Simulation summary

Crystal, Space group, Method, Direct contribution to the absorption coefficient at 589 nm [per μm]
Ag₂MoO₅, "C2/c, no. 15", r2SCAN shifted to the HSE06 gap, 14
Sr₃NiRhO₆, "R3̄c, no. 167", r2SCAN+U shifted to the HSE06 gap, 20
C₁₄H₁₁N₃S₂, "P1̄, no. 2", r2SCAN+rVV10 shifted to the HSE06 gap, 37
Li₂TlReCl₈, "P1̄, no. 2", r2SCAN+rVV10 shifted to the HSE06 gap, 32
C₃₂H₃₆Br₂N₄, "P1̄, no. 2", r2SCAN+rVV10 shifted to the HSE06 gap, 41
K2UMoO6, I4/mmm, r2SCAN+U shifted to the HSE06 gap, 18
SmHoCl₃, "C2/m, no. 12", r2SCAN+rVV10 shifted to the HSE06 gap, 27
K₄W₂OCl₁₀, "I4/mmm, no. 139", r2SCAN+U+rVV10 shifted to the HSE06 gap, 44
RbCuFe₂Br₈, "C2/m, no. 12", r2SCAN+U+rVV10 shifted to the HSE06 gap, 22
Fr₂PdPo₂, "Immm, no. 71", r2SCAN+rVV10 shifted to the HSE06 gap, 37
K₃Tl₃OsO₈, "C2/m, no. 12", r2SCAN shifted to the HSE06 gap, 34
RbCu(CO3)2, R-3, r2SCAN shifted to the HSE06 gap, 12